Simulation summary

| Compound | Space group | Functional | Remark | Hole mass (harmonic mean over directions) [m_e] |
|---|---|---|---|---|
| CeOHI | R-3m | TASK | - | 1.387 |
| Sn2CdCaO6 | Imm2, no. 44 | TASK | doubtful | 1.936 |